Simulation summary

compound; space group; system; method; lowest optical phonon at the zone centre (negative if imaginary) [cm⁻¹]
rock-salt TaC; Fm-3m; (001) biaxial strain, ε = -3%; DFT-PBE; 494.1
monoclinic Sn3GeSi2N8; Pm; -; PET-MAD-S 1.6 (machine-learned potential); 77.90